compound, symmetry, system, theory, remark, specific surface energy [J/m²]
SiSe, Pnma, (001) surface, r2SCAN+rVV10, -, 0.14
Sr3Nb2O7(103), #139, -, r2SCAN, -, 1.11
Ir5In2Sn5(111), #107, -, r2SCAN, -, 1.21
Mg2ZnO3(130), #71, -, r2SCAN, -, 1.00
InTiN2(01-12), #166, -, PBEsol, -, 0.45
Na5Ca2, R-3m, (0001) surface, r2SCAN, -, 0.18
Ho5SiSe5(101), #12, -, r2SCAN, -, 0.66
Hf2Se(0001), #194, -, r2SCAN, -, 1.26
La12Ni6Pb(100), #204, spin-paired calculation, r2SCAN, -, 0.88
Fe3GaSi2(21-30), #191, -, r2SCAN, -, 2.06
Cd3Te2S(01-13), #156, -, r2SCAN, -, 0.31
Ca3ZnAl, Cmcm, (010) surface, r2SCAN+rVV10, -, 0.58
GeSiSe3, P21/c, (100) surface, r2SCAN+D4, -, 0.15
LaAuO2(01-12), #166, -, r2SCAN, -, 0.57
Ca6Sn2NF, Fm-3m, (221) surface, r2SCAN, may be polar, 0.88
MgSn(212), #123, -, r2SCAN, -, 0.50
BaZnGeSe4(311), #40, -, r2SCAN, -, 0.42
Ti2GaC MAX phase(20-21), -, -, r2SCAN, -, 2.13
PrAgZn(031), #44, -, r2SCAN, -, 1.04
CsYCdSe3(011), #63, -, r2SCAN+rVV10, -, 0.49
Hf5O2N5(001), #12, -, r2SCAN, -, 1.62
Ag2CdSiTeSe3, Cm, (001) surface, r2SCAN+rVV10, -, 0.36
Zr2CuSi4(151), #63, -, r2SCAN+rVV10, -, 2.01
LiZn2InTe4(001), #121, -, r2SCAN+rVV10, -, 0.50
SrLa2Te4, I-42d, (211) surface, r2SCAN, -, 0.51
ScPt2(001), #141, -, r2SCAN, -, 1.86
Y2AgZn16(01-11), #160, -, r2SCAN, -, 1.25
In2MoO6(10-11), #150, -, r2SCAN+rVV10, -, 1.14
Ag2O3(311), #43, -, r2SCAN, may be polar, 0.95
LaAsTe, Pnma, (102) surface, r2SCAN+rVV10, -, 0.87
La2MgMnO6(112), #14, -, r2SCAN+U, -, 1.37
Zr3GeO8, I-42m, (100) surface, r2SCAN+rVV10, -, 1.82